Simulation summary

optB86b-vdW on r2SCAN geometries gives Os solute in TaC [Fm-3m, No. 225] (element-rich limits at μ_i = μ_i(pure element) or where a vacancy formation energy reaches zero, other compounds neglected) (remark: the same calculation in r2SCAN missed its lab check) a Ta-rich equilibrium activation enthalpy of diffusion via V_Ta, with its most stable site as the zero of energy of 7.57 eV, a Q (V_C mechanism, equilibrium, Ta-rich, from the most stable site) of 5.53 eV, a Q (V_Ta mechanism, equilibrium, C-rich, from the most stable site) of 6.98 eV and a C-rich equilibrium activation enthalpy of diffusion via V_C, with its most stable site as the zero of energy of 7.33 eV.
PBEsol on r2SCAN geometries predicts that Ca solute in TaN [P-6m2, No. 187] (element-rich limits at μ_i = μ_i(pure element) or where a vacancy formation energy reaches zero, other compounds neglected) (remark: the same calculation in r2SCAN missed its lab check; a structure wasn't relaxed in its final electronic state; this route is in doubt) has a Ta-rich equilibrium activation enthalpy of diffusion via V_Ta, with its most stable site as the zero of energy of 6.69 eV and a Q (V_Ta mechanism, equilibrium, N-rich, from the most stable site) of 4.02 eV.